Calculated properties

At the BEEF-vdW level, TaTi (P4/nmm) (+3% biaxial strain in the (100) plane) shows a mean density of states in a window of roughly ±0.2 eV centred on E_F of 1.994 states/eV per atom, an avg. Fermi velocity v_F of 3.002 10⁵ m/s, an E(ε) − E(0) of 13.44 meV/atom and an average in-plane stress (σ_xx + σ_yy)/2 (tensile > 0) of 3.616 GPa.
According to HSE06, Ni3Ge (Fm-3m, No. 225) has a mean density of states in a window of roughly ±0.2 eV centred on E_F of 0.453 states/eV per atom and an avg. Fermi velocity v_F of 7.034 10⁵ m/s.
At the HSE06 level, Hf2ZrTiN4 (Pmmm, No. 47) shows a mean density of states in a window of roughly ±0.2 eV centred on E_F of 0.285 states/eV per atom, a modulus of rigidity (Hill average) of 174.1 GPa, a Hill Young's modulus E_H of 433.5 GPa, a VRH Poisson's ratio of 0.245, an isotropic aggregate V_P of 7.074 km s⁻¹ and a speed of sound (shear waves, polycrystal) of 4.113 km s⁻¹.
At the PBEsol level, Au7Cu2 (P-31m, No. 162) shows a mean density of states in a window of roughly ±0.2 eV centred on E_F of 0.273 states/eV per atom.